PBEsol predicts that orthorhombic FeGe₂ (Fmmm) (-2% biaxial strain in the (110) plane) has a mean in-plane stress, positive in tension of -7.473 GPa.

PBEsol gives cubic CuNi₄GaSe₈ (F4̄3m) (-1.5% biaxial strain in the (110) plane) (remark: doubtful) a mean in-plane stress, positive in tension of -2.145 GPa.

PBE gives monoclinic ordered Sc₀.₆₂₅Al₀.₃₇₅N (Pm) (-2.4% biaxial strain in the (001) plane, other dimensions held) a mean in-plane stress, positive in tension of -14.47 GPa.

PBEsol predicts that tetragonal NaSbO₂ (P4mm) (-2% biaxial strain in the (110) plane) (remark: doubtful) has a mean in-plane stress, positive in tension of -2.794 GPa.

PBE gives tetragonal CuZn₂ScSe₄ (I4̄2m) (-1% biaxial strain in the (001) plane) (remark: doubtful) a mean in-plane stress, positive in tension of -0.586 GPa.

PBE predicts that In2AlGaO6 (R3) (-3% biaxial strain in the (0001) plane, other dimensions held) has a mean in-plane stress, positive in tension of -16.06 GPa.

PBE gives trigonal Cu₆In₃Al₂GaO₁₂ (P3̄1m) (-1% biaxial strain in the (0001) plane) (remark: doubtful) a mean in-plane stress, positive in tension of -2.147 GPa.

PBE predicts that gamma-CuBr (F-43m) (+1% biaxial strain in the (111) plane) (remark: doubtful) has a mean in-plane stress, positive in tension of 0.683 GPa.

PBE gives monoclinic MgCd₅S₃Te₃ (Pm) (+3.6% biaxial strain in the (001) plane) a mean in-plane stress, positive in tension of 2.555 GPa.

PBE predicts that orthorhombic Au₂Cu₂In₃Sn (Pmm2) (+2% biaxial strain in the (010) plane) has a mean in-plane stress, positive in tension of 0.787 GPa.

WC predicts that tetragonal Ir₂ZnB₂ (I4/mmm) (-3.6% biaxial strain in the (001) plane, other dimensions held) (remark: doubtful) has a mean in-plane stress, positive in tension of -24.40 GPa.

PBEsol gives hexagonal Zn₃TlPAs₂ (P6̄m2) (+1% biaxial strain in the (0001) plane, other dimensions held) (remark: doubtful) a mean in-plane stress, positive in tension of 1.412 GPa.

PBE gives alpha-GeTe (R3m) (-2.4% biaxial strain in the (10-10) plane, other dimensions held) a mean in-plane stress, positive in tension of -2.196 GPa.

r²SCAN gives trigonal ScCu₂InO₄ (P3̄m1) (+3% biaxial strain in the (0001) plane) a mean in-plane stress, positive in tension of 5.932 GPa.

PBE predicts that monoclinic In₂GeSiO₇ (Cm) (+2.4% biaxial strain in the (010) plane, other dimensions held) has a mean in-plane stress, positive in tension of 6.758 GPa.

PBEsol predicts that monoclinic Cs₂Ge₂Br₃I₃ (Cm) (-3.6% biaxial strain in the (001) plane, other dimensions held) has a mean in-plane stress, positive in tension of -1.965 GPa.